A surface N atom (bonded to 2 Si, and to Ni of the adsorbate; 1.5 Å below the adsorbate-free surface's top heavy atom) beside the adsorbed product of the step N-H* + NiCp2 → N-Ni(C5H5)* + CpH on NH2/NH-terminated β-Si3N4(0001) with 6.0 NH2 nm⁻² and 6.0 NH nm⁻² (adsorbate coverage of 0.67 per nm²) was studied in r2SCAN+rVV10 (remark: the product may have lower forms), where its shortest bond length N-Si equals 1.67 Å, its longest bond length N-Si equals 1.68 Å and its bond length N-Ni (to the adsorbate) equals 1.92 Å.